DFT results

Calculations on Al3PAs2 [P3m1] with GLLB-SC yield a theoretical bandgap of 2.50 eV.